Calculated properties

formula; symmetry; theory; result
Pd3Pb2S2; #166; r²SCAN+rVV10; average volume per atom 20.4 Å^3/atom
K2CdO2; #60; HSE06; "calculated smallest valence-to-conduction band separation at the same k-point 2.75 eV; calculated density 3.83 g cm⁻³; E_compound − E_competing phases -24 meV/atom"